First-principles data

[DFT (r2SCAN)] NiIr2Cu (P4mm): elastic stiffness constant C11 = 456 GPa, elastic stiffness constant C12 = 178 GPa, elastic stiffness constant C13 = 199 GPa, elastic stiffness constant C33 = 260 GPa, elastic stiffness constant C44 = 172 GPa, elastic stiffness constant C66 = 150 GPa
[r²SCAN+rVV10] monoclinic Ca2InBiSb (P2_1/m, no. 11): elastic stiffness constant C46 = 2.1 GPa
[r²SCAN+rVV10] Cs2Cu2Sb2Se5 (P-1): elastic stiffness constant C45 = 1.7 GPa, elastic stiffness constant C46 = -1.2 GPa, elastic stiffness constant C56 = -0.9 GPa
[r²SCAN+rVV10] orthorhombic Sr3SnSe4 (Pmm2, no. 25): elastic stiffness constant C44 = 16.6 GPa, elastic stiffness constant C55 = 42.4 GPa, elastic stiffness constant C66 = 17.9 GPa